r²SCAN with semicore states gives an In atom (bonded to 6 O at 2.12 to 2.21 Å) in glassy InGaZnO₄ (defect-free, melt-quenched sample 8) (remark: such values missed their lab check, which had only other elements; a learned potential made the glass) an indium-115 quadrupolar coupling C_Q of 133 MHz.